DFT results

[r²SCAN+SOC] orthorhombic Sr2Cu3O5 (space group Cmmm): atomic volume = 13 Å³/atom
[DFT-PBEsol] monoclinic Hf3Zr2N4 (space group C2/m), pressure: 2.5 GPa: atomic volume = 13 Å³/atom
[DFT-PBEsol] Ge4Si5C3 (space group Cm): atomic volume = 19 Å³/atom
[hybrid DFT (HSE06)] Ti3Pd4Si4 (space group Immm): atomic volume = 15 Å³/atom